First-principles data

- K3Li2I5 (Imm2): LDA mean electron effective mass 0.32 m_e
- IrPTe (P213): WC mean electron effective mass 0.61 m_e
- SnHf2SiO8 (Cmmm): TM mean electron effective mass 0.40 m_e
- AgHgAsO₄ (I-4, #82): mBJ mean electron effective mass 0.55 m_e
- B₁₂AsP (R3m, #160): PBEsol mean electron effective mass 0.36 m_e
- K₃RbI₄ (Cmmm, #65): PBEsol mean electron effective mass 0.32 m_e
- SrPbCdO₂ICl (Cm, #8): r2SCAN+rVV10 mean electron effective mass 0.76 m_e
- BaSrSn₂N₄ (I-4, #82): PBEsol+D3(BJ)-ATM mean electron effective mass 0.25 m_e
- CsKAg₂Te₂ (P-3m1, #164): PBEsol mean electron effective mass 0.07 m_e
- Mo₃WS₁₂ (P4, #75): r2SCAN+D3(BJ) mean electron effective mass 0.39 m_e
- PbTaNbO₆ (Cm, #8): r2SCAN+rVV10 mean electron effective mass 1.15 m_e
- K₂Sb₂STe₂Se (P1, #1): HSE06 mean electron effective mass 0.39 m_e
- Mg₂HgZn₂Se₅ (R3m, #160): PBEsol mean electron effective mass 0.08 m_e
- Na₂MgZnB₂N₄ (C222, #21): PBEsol mean electron effective mass 0.45 m_e
- Sr₂YAlAg₂Se₆ (Cm, #8): PBEsol mean electron effective mass 0.42 m_e
- YAlO₂S (P4mm, #99): PBEsol mean electron effective mass 0.44 m_e